Computed values

formula & space group & case & method & result \\
\hline
Li2Cs2SeTe & No. 99 & - & PET-MAD-S 1.6 (machine-learned potential) & average volume per atom 31.9 Å^3/atom \\
RuPbTeO6 & No. 149 & +2% (0001) biaxial strain, out-of-plane dimension fixed & HISS & calculated Eg 2.98 eV \\